Computed values

C₂H₈N₂ [P2₁/c] was studied in rVV10 (remark: doubtful), where its hole conductivity effective mass (directional harmonic mean) equals 1.562 m0. Within DFT (LDA), Li₃BrI₂ [Imm2] is found to have a min. optical phonon freq. at Γ (imag. as negative) of 35.22 cm⁻¹.